We ran r2SCAN on a Zn atom (neighbours O at 1.87, 1.92 and 1.98 Å; nearest metal In at 2.68 Å; 2.61 Å from the defect) at an O vacancy holding one H (charge 0; as H on metal; the missing O was bonded to 2 In, 1 Ga and 1 Zn; nearest metals Ga at 1.8 Å, In at 2.0 Å, In at 2.5 Å, Zn at 2.6 Å and In at 3.2 Å) in low-density non-crystalline InGaZnO4 (mass density 5.53 g/cm³) (remark: not checked against measurements; a learned potential made the glass; the isotropic part lacks core polarization; this form is never the stable one in HSE06) and found that its isotropic ⁶⁷Zn hyperfine coupling constant is 80.0 MHz, its smallest-magnitude principal value of the ⁶⁷Zn hyperfine tensor is 68.0 MHz, its ⁶⁷Zn hyperfine coupling A_yy (intermediate-magnitude principal value) is 73.0 MHz and its principal ⁶⁷Zn hyperfine coupling constant of largest magnitude is 100 MHz.